Simulation summary

Formula & Symmetry & System & Theory & Result & measured \\
\hline
wurtzite aluminium arsenide & - & in the unit cell of GaAs & PET-OMAD-S (machine-learned potential) & G$_{VRH}$ 34.94 GPa; modulus of elasticity (Hill average) 90.31 GPa; elastic modulus C$_{11}$ 123.7 GPa; elastic modulus C$_{12}$ 55.26 GPa; elastic modulus C$_{13}$ 37.33 GPa; elastic modulus C$_{33}$ 144.8 GPa & unstrained AlAs (F-43m): shear modulus = 44 GPa, Young's modulus = 116 GPa \\
KVTe2 & R3m & - & SevenNet-0 (machine-learned potential) & G$_{VRH}$ 13.86 GPa; modulus of elasticity (Hill average) 36.64 GPa; elastic modulus C$_{11}$ 57.10 GPa; elastic modulus C$_{12}$ 26.41 GPa; elastic modulus C$_{13}$ 23.54 GPa; elastic modulus C$_{33}$ 49.04 GPa & - \\
SnSiO4 & F-43m & - & MACE-MPA-0+D3(BJ) (machine-learned potential) & G$_{VRH}$ 24.68 GPa; modulus of elasticity (Hill average) 68.57 GPa; elastic modulus C$_{11}$ 118.5 GPa; elastic modulus C$_{12}$ 95.20 GPa; elastic modulus C$_{44}$ 40.61 GPa; polycrystalline Poisson's ratio ν (Hill average) 0.389 & - \\
In2AlN3 & P3m1 & - & PET-OMat-S (machine-learned potential) & G$_{VRH}$ 65.82 GPa; modulus of elasticity (Hill average) 170.1 GPa; elastic modulus C$_{11}$ 233.7 GPa; elastic modulus C$_{12}$ 86.76 GPa; elastic modulus C$_{13}$ 74.29 GPa; elastic modulus C$_{33}$ 291.0 GPa & - \\